With DFT (r2SCAN), we obtain for MnNi₂ (I4₁/amd, tetragonal) a Mn 3d orbital occupancy per atom of 5.7, an occupied Mn 3d band centre relative to EF of -2.45 eV, a Ni 3d orbital occupancy per atom of 8.8 and an occupied Ni 3d band centre relative to EF of -2.00 eV.
With DFT (r2SCAN), we obtain for GdMn₄Al₈ (I4/mmm, tetragonal) a Gd 5d orbital occupancy per atom of 2.5, an occupied Gd 5d band centre relative to EF of -2.37 eV, a Gd 4f orbital occupancy per atom of 7.0, an occupied Gd 4f band centre relative to EF of -5.06 eV, a Mn 3d orbital occupancy per atom of 5.8 and an occupied Mn 3d band centre relative to EF of -2.35 eV.
With r2SCAN+rVV10, we obtain for K3GdBr6 (C2) a K 3p orbital occupancy per atom of 6.0, a VBM-referenced center of mass of the occupied K 3p partial DOS of -11.55 eV, a Gd 5d orbital occupancy per atom of 1.7, a Gd 4f orbital occupancy per atom of 7.1, a VBM-referenced center of mass of the occupied Gd 4f partial DOS of -3.41 eV and a Br 4p orbital occupancy per atom of 5.6.
With r2SCAN+rVV10, we obtain for C₁₂H₁₆Cl₂N₂O (P-1, triclinic) a N 2p orbital occupancy per atom of 2.9, a VBM-referenced center of mass of the occupied N 2p partial DOS of -6.39 eV, a Cl 3p orbital occupancy per atom of 5.7 and a VBM-referenced center of mass of the occupied Cl 3p partial DOS of -0.37 eV.
Calculations on WSi₂O₆ (C2/c, monoclinic) with r2SCAN+U yield a W 5d orbital occupancy per atom of 3.5, a VBM-referenced center of mass of the occupied W 5d partial DOS of -4.17 eV, a Si 3p orbital occupancy per atom of 0.9, a VBM-referenced center of mass of the occupied Si 3p partial DOS of -6.70 eV, an O 2p orbital occupancy per atom of 5.1 and a VBM-referenced center of mass of the occupied O 2p partial DOS of -5.02 eV.
Calculations on Ba₁₀CuRu₄O₂₀ (I4/m, tetragonal) with r2SCAN+U yield an O 2p orbital occupancy per atom of 5.1 and a VBM-referenced center of mass of the occupied O 2p partial DOS of -3.38 eV.
With DFT (r2SCAN), we obtain for SrGa₂ (P6/mmm, hexagonal) a Ga 4s orbital occupancy per atom of 1.1, an occupied Ga 4s band centre relative to EF of -6.45 eV, a Ga 4p orbital occupancy per atom of 2.6 and an occupied Ga 4p band centre relative to EF of -2.11 eV.
With DFT (r2SCAN), we obtain for Zr6NiRu5 (Immm) a Zr 4d orbital occupancy per atom of 2.9, an occupied Zr 4d band centre relative to EF of -2.88 eV, a Ni 3d orbital occupancy per atom of 8.8, an occupied Ni 3d band centre relative to EF of -2.58 eV, a Ru 4d orbital occupancy per atom of 7.4 and an occupied Ru 4d band centre relative to EF of -2.81 eV.